DFT results

r2SCAN+rVV10 predicts that the (010) surface of strontium metatantalate (SrTa2O6) (space group C2/m) (3.9 Å film) has an ionization energy of 7.35 eV.

HSE06+D3(BJ) predicts that Nb_Zr (site 3 of 3) in SSe3Te2Zr3 (space group P3m1) (1 in 12) (remark: doubtful: it includes the strain energy of another functional's geometry) has a substitution energy of 2.79 eV.

HSEsol+SOC gives the (010) surface of GaLa3Si (space group P2_1/m) (7.3 Å film) a computed VBM–CBM gap of 0.00 eV.

MACE-MPA-0 (machine-learned potential) predicts that P_i× in tantalum diarsenide (TaAs2) (space group C2/m) (36-atom cell, As-rich) has an energy of formation of 2.80 eV.